Computed values

r2SCAN with HSE06 band edges predicts that a Cu monovacancy (VCu) in Y<sub>3</sub>CuSiS<sub>7</sub> (P6<sub>3</sub>) (remark: further charges may be stable) has a transition level above valence band (+1/-1) of 0.24 eV and a transition level below conduction band (+1/-1) of 2.50 eV.
DD-RSH-CAM gives a F-for-S substitution (FS) in NbS<sub>4</sub> (C2/c) (site 8f at 0.23 0.31 0.76) (remark: further charges may be stable) a transition level above valence band (0/-1) of 0.61 eV and a transition level below conduction band (0/-1) of 1.25 eV.
DFT-HSE06 predicts that Sn on Mg's site in MgSnP2 (I-42d) has a transition level above valence band (+2/+1) of 1.46 eV, a transition level below conduction band (+2/+1) of 0.63 eV, a transition level above valence band (+1/0) of 1.68 eV and a transition level below conduction band (+1/0) of 0.42 eV.
r2SCAN with HSE06 band edges gives interstitial K (K<sub>i</sub>) in K<sub>2</sub>TiO<sub>3</sub> (Cmcm) (remark: further charges may be stable) a transition level above valence band (+1/0) of 4.25 eV and a transition level below conduction band (+1/0) of 0.95 eV.
r2SCAN with HSE06 band edges predicts that interstitial O (O<sub>i</sub>) in alpha-Mg<sub>2</sub>V<sub>2</sub>O<sub>7</sub> has a transition level above valence band (+2/0) of 1.74 eV, a transition level below conduction band (+2/0) of 3.05 eV, a transition level above valence band (0/-2) of 3.19 eV and a transition level below conduction band (0/-2) of 1.60 eV.
DD-RSH-CAM predicts that interstitial H in Ca3WO6 (R-3) has a transition level above valence band (+1/0) of 4.90 eV, a transition level below conduction band (+1/0) of 1.55 eV, a transition level above valence band (0/-1) of 5.92 eV and a transition level below conduction band (0/-1) of 0.53 eV.
DFT-HSE06 gives an Y-for-Hf substitution adjacent to an Al-for-Zr substitution (YHf–AlZr) in HfZrO<sub>4</sub> (Pc) (an ordered alloy) (remark: the host may rearrange around Al_Zr–Y_Hf(+1)) a transition level above valence band (+1/0) of 0.53 eV and a transition level below conduction band (+1/0) of 5.05 eV.
r2SCAN with HSE06 band edges predicts that a Cr-for-C substitution (CrC) in 4H-SiC (site 2a at 0 0 0.19) (remark: further charges may be stable) has a transition level above valence band (0/-1) of 2.90 eV and a transition level below conduction band (0/-1) of 0.24 eV. Measurements on SiC (4H, P63mc) find a defect level below the conduction band of 0.74 eV (for Cr, acceptor).
DFT-HSE06 gives Cd on Zr's site in monoclinic ZrO2 (P21/c) a transition level above valence band (0/-2) of 1.27 eV and a transition level below conduction band (0/-2) of 3.99 eV.
DFT-HSE06 gives H at an interstitial site (H<sub>i</sub>) in HfGe<sub>2</sub>O<sub>6</sub> (C2/c) a transition level above valence band (+1/-1) of 4.33 eV and a transition level below conduction band (+1/-1) of 1.63 eV.
r2SCAN with HSE06 band edges predicts that an Al-for-Zn substitution (AlZn) in ZnSiAsP (I2<sub>1</sub>2<sub>1</sub>2<sub>1</sub>) has a transition level above valence band (+1/0) of 1.78 eV and a transition level below conduction band (+1/0) of 0.04 eV.
DD-RSH-CAM predicts that Ca on the Ge site (CaGe) in Ca<sub>5</sub>Ge<sub>3</sub>O<sub>11</sub> (P-1) (site 2i at 0.45 0.43 0.27) has a transition level above valence band (+3/+2) of 1.73 eV, a transition level below conduction band (+3/+2) of 5.42 eV, a transition level above valence band (+2/0) of 3.06 eV, a transition level below conduction band (+2/0) of 4.09 eV, a transition level above valence band (0/-1) of 3.30 eV and a transition level below conduction band (0/-1) of 3.85 eV.